formula; system; method; local magnetic moment in the atomic spheres of the H at 2.26 fs [μ_B]; local magnetic moment in the atomic spheres of the H at 5.29 fs [μ_B]; local magnetic moment in the atomic spheres of the H at 9.86 fs [μ_B]; local magnetic moment in the atomic spheres of the H at 16.39 fs [μ_B]
Si0.5Ge0.5(100)-(2×1), with one H on each dimer atom, then modified (added HCl: 1.6 per nm²); recoil ejection of H from the surface, kick along the outward normal to the H atom, which has 1 H-Ge bond to the surface and lies 0.49 Å below the highest atom, 1.22 nm² cell at 0 K, one trajectory after a recoil of 3.315 eV; r2SCAN molecular dynamics; 0.00; 0.00; 0.33; 0.36